formula; case; method; iridium-carbon distance in the activated complex (bond being broken) [Å]; absolute value of the transition-state imaginary frequency, frozen slab [cm^-1]; net atomic Bader charges summed over the adsorbate in the transition state [e]; ZPVE correction to the forward barrier height [eV]
reaction Ir(EtCp)(CO)2* → Ir(CO)2* + (EtCp)* on Ir(111) precovered with 7.4 O per nm²; 1.61 nm² cell; rev-vdW-DF2; 2.57; 163; 0.28; -0.05